{"compound": "Ga₁₀GeMgN₂₄Na₄", "space_group": "Cmc2₁, no. 36", "system": "(010)-oriented surface", "method": "DFT-r2SCAN", "surface energy [J/m2]": 0.2}
{"compound": "As₂Cd₂Mg", "space_group": "P4₂/nmc, no. 137", "system": "(111)-oriented surface", "method": "r2SCAN+rVV10", "surface energy [J/m2]": 0.7}
{"compound": "AlCuS₂", "space_group": "P-4m2, no. 115", "system": "(112)-oriented surface", "method": "DFT-r2SCAN", "surface energy [J/m2]": 0.6}
{"compound": "Ba₆CoO₁₈Sc₂Ta₃", "space_group": "R-3m, no. 166", "system": "(10-17)-oriented surface, NM calculation", "method": "r2SCAN+rVV10", "surface energy [J/m2]": 1.4}
{"compound": "HLuO", "space_group": "F-43m, no. 216", "system": "(110)-oriented surface", "method": "DFT-r2SCAN", "surface energy [J/m2]": 1.1}
{"compound": "Ge₃N₂O₃", "space_group": "Cmc2₁, no. 36", "system": "(110)-oriented surface", "method": "DFT-r2SCAN", "surface energy [J/m2]": 1.1}
{"compound": "Rb2Ag5Au5", "space_group": "Pmmm", "system": "(130) surface", "method": "DFT-r2SCAN", "surface energy [J/m2]": 0.7}
{"compound": "C10H17", "space_group": "P-1", "system": "(110) surface", "method": "r2SCAN+rVV10", "surface energy [J/m2]": 0.1}
{"compound": "pyrochlore Lu₂Mn₂O₇", "system": "(211)-oriented surface", "method": "r2SCAN+U", "surface energy [J/m2]": 2.0}
{"compound": "BaBiK", "space_group": "F-43m, no. 216", "system": "(110)-oriented surface", "method": "DFT-r2SCAN", "surface energy [J/m2]": 0.3}
{"compound": "CuNi₂O₄", "space_group": "Fd-3m, no. 227", "system": "(311)-oriented surface", "method": "DFT-r2SCAN", "surface energy [J/m2]": 1.2}
{"compound": "AlReSc₂", "space_group": "Fm-3m, no. 225", "system": "(110)-oriented surface", "method": "DFT-r2SCAN", "surface energy [J/m2]": 1.7}
{"compound": "BNi₆Si₂", "space_group": "P-62m, no. 189", "system": "(10-10)-oriented surface, NM calculation", "method": "DFT-PBEsol", "surface energy [J/m2]": 2.4}
{"compound": "HfN₄Ta₃", "space_group": "P-6m2, no. 187", "system": "(10-10)-oriented surface", "method": "DFT-r2SCAN", "surface energy [J/m2]": 2.6}
{"compound": "Pb₃Ti₅", "space_group": "Cmcm, no. 63", "system": "(111)-oriented surface", "method": "DFT-r2SCAN", "surface energy [J/m2]": 1.1}
{"compound": "Suzuki-type Cl₈MgNa₆", "system": "(210)-oriented surface", "method": "DFT-r2SCAN", "surface energy [J/m2]": 0.3}